The (11-20) surface of K2Hg2AsSb in P3m1 (4.7 Å film) was studied in r2SCAN, where its valence band maximum below the vacuum level equals 3.43 eV.
Within HSE06, a (100) slab of CaAlSi in I4₁md (slab thickness = 4.2 Å) (remark: doubtful) is found to have a valence band maximum below the vacuum level of 3.21 eV.
Within PBEsol, a (010) slab of ScAgSnS₃ in Cmcm (slab thickness = 13.7 Å) is found to have a valence band maximum below the vacuum level of 5.16 eV.
Within PBEsol, a (100) slab of HgZn₄S₄Se in Imm2 (slab thickness = 3.9 Å) is found to have a valence band maximum below the vacuum level of 5.66 eV.
Within r2SCAN+rVV10, a two-dimensional structure of Mo₂S₂SeTe in C2/m (1 monolayer) (remark: doubtful) is found to have a valence band maximum below the vacuum level of 5.28 eV.
Within MS1, a two-dimensional structure of CuAsO₂ in P-1 (3 layers thick) is found to have a valence band maximum below the vacuum level of 4.48 eV.
Within mBEEF, the (100) surface of Cd5STe4 in Imm2 (9.0 Å film) is found to have a valence band maximum below the vacuum level of 5.83 eV.
Within HSE06, a (110) slab of Fr₂TlRhF₆ in Fm-3m (slab thickness = 6.5 Å) is found to have a valence band maximum below the vacuum level of 5.94 eV.